Hf(NEtMe)4 adsorbed on bare bixbyite In2O3(111) (coverage 0.56 per nm², intact) was studied in r2SCAN+rVV10, where its shortest interfacial N-In bond, adsorbate N to substrate In equals 2.31 Å, its shortest interfacial Hf-O bond, adsorbate Hf to substrate O equals 2.19 Å, its largest Hf-N bond length change upon adsorption equals 0.173 Å, its largest C-N bond length change upon adsorption equals 0.040 Å and its largest C-H bond length change upon adsorption equals -0.014 Å.